Calculated properties

[HSEsol+SOC] RuPt2Ni2Al5 (P4mm), (110) surface, 4.2 Å film: density of states within about 0.2 eV of the Fermi level = 0.385 states/eV per atom
[r2SCAN] Mn2CoO6 (C2/m), sheet, 1 layer (remark: not the ground state; doubtful: it includes the strain energy of another functional's geometry): energy of formation = -1.61 eV per atom
[r2SCAN] Ta₂Zn₃O₈ (C2/c, monoclinic), H_O (site 3 of 4), substituted fraction x = 1/16: net spin moment of the cell = 1 μB, largest spin moment on one atom = 0.197 μB
[HSE06] (100)-oriented AgLaMgSi₂ surface (I4̄m2, tetragonal), 6.4 Å slab: work function = 3.89 eV
[HSE06] Pb₂SrTe₃ (P3̄m1, trigonal): energy of formation = -0.95 eV per atom
[HSE06] (001)-oriented InCuAu₃ surface (P2₁/c, monoclinic), 8.3 Å slab: work function = 4.46 eV
[HSE06] (112̄0)-oriented ZnCuPt₂Sc₄ surface (R3̄m, rhombohedral), 4.6 Å slab: density of states within about 0.2 eV of the Fermi level = 0.626 states/eV per atom
[PBEsol] (110)-oriented InIr₄Sc₅ surface (P4/mmm, tetragonal), 8.8 Å slab: surface energy = 1.81 J/m²
[HSE06] Si₁₁C (P3m1, trigonal): density of states within about 0.4 eV of the Fermi level = 0.029 states/eV per atom
[HSE06] CuMoTiHf (P4mm, tetragonal), neutral Mo_Hf, pure-element reservoirs, 32-atom supercell (remark: doubtful: it includes the strain energy of another functional's geometry): defect formation energy = 0.68 eV
[HSE06] FeBaS₂O₈ (P3̄, trigonal), neutral V_S, pure-element reservoirs, 36-atom supercell (remark: doubtful: it includes the strain energy of another functional's geometry): defect formation energy = 11.06 eV
[r2SCAN] (010)-oriented BaAs₃ surface (P2₁/c, monoclinic), 11.7 Å slab: surface energy = 0.47 J/m²